Calculated properties

ωB97M-V/SMD//B3LYP-D4 gives the aqueous cleavage of the Hf-O bond of Hf(OH)3-OAl(OH)2(H2O) (a cluster model of doped or mixed HfO2) by HF2⁻ (3 further explicit waters, etchant at 1 mol/L, a path on which the metal first binds the new group) (remark: this method missed its lab check; the metal has fewer neighbors than in many solids, so may react far more easily than its film; the metal may hold too few waters; ωB97M-V's barriers on metals are below measured ones; forms with a further bridge, which can be much lower, were left out) a gas-phase electronic energy term in the Gibbs free energy barrier ΔG‡ at 25 °C of 34.9 kJ mol⁻¹, an implicit solvation contribution to the free energy barrier at 25 °C of 24.7 kJ mol⁻¹, a ΔZPE term of the free-energy barrier ΔG‡ at 25 °C of -0.9 kJ mol⁻¹, a thermal enthalpy part of the Gibbs energy barrier at 25 °C of -3.0 kJ mol⁻¹ and a −TΔS‡ at 25 °C of 5.1 kJ mol⁻¹. ωB97M-V/SMD//B3LYP-D4 predicts that the aqueous cleavage of the Si-Si bond of Si(SiH3)2(OH)-SiH3 (a cluster model of silicon) by water (6 further explicit waters, in pure water, associative path) (remark: this method missed its lab check) has a gas-phase electronic energy term in the Gibbs free energy barrier ΔG‡ at 25 °C of 69.3 kJ mol⁻¹, an implicit solvation contribution to the free energy barrier at 25 °C of -31.1 kJ mol⁻¹, a ΔZPE term of the free-energy barrier ΔG‡ at 25 °C of 1.8 kJ mol⁻¹, a thermal enthalpy part of the Gibbs energy barrier at 25 °C of -5.1 kJ mol⁻¹ and a −TΔS‡ at 25 °C of 60.4 kJ mol⁻¹. ωB97M-V/SMD//B3LYP-D4 gives the aqueous cleavage of the Si-C bond of SiF3-CH3 (a cluster model of a low-k organosilicate) by OH⁻ (no further explicit waters, etchant at 1 mol/L, associative path) (remark: this method missed its lab check; with so few waters the separated reactants lie too high, so the etchant seems too reactive) a gas-phase electronic energy term in the Gibbs free energy barrier ΔG‡ at 25 °C of 144.4 kJ mol⁻¹, an implicit solvation contribution to the free energy barrier at 25 °C of 22.4 kJ mol⁻¹, a ΔZPE term of the free-energy barrier ΔG‡ at 25 °C of -14.4 kJ mol⁻¹, a thermal enthalpy part of the Gibbs energy barrier at 25 °C of -0.4 kJ mol⁻¹ and a −TΔS‡ at 25 °C of 0.3 kJ mol⁻¹. ωB97M-V/SMD//B3LYP-D4 predicts that H3PO4-mediated Ga–As bond scission in the GaAs model cluster Ga(OH)2(H2O)-AsH2 in water (6 additional explicit water molecules, 1 M etchant, pathway in which the metal first binds the incoming group) (remark: this method missed its lab check; the metal has fewer neighbors than in many solids, so may react far more easily than its film; the metal may hold too few waters; ωB97M-V's barriers on metals are below measured ones) has a gas-phase electronic energy term in the Gibbs free energy barrier ΔG‡ at 25 °C of 94.8 kJ mol⁻¹, an implicit solvation contribution to the free energy barrier at 25 °C of -6.3 kJ mol⁻¹, a ΔZPE term of the free-energy barrier ΔG‡ at 25 °C of -11.2 kJ mol⁻¹, a thermal enthalpy part of the Gibbs energy barrier at 25 °C of -2.7 kJ mol⁻¹ and a −TΔS‡ at 25 °C of 6.6 kJ mol⁻¹.